According to phonons alone in PBEsol, at 300 K, Ti6GaSb (space group Pm-3) has an electronic mean free path ℓ at room temperature of 1.1 nm.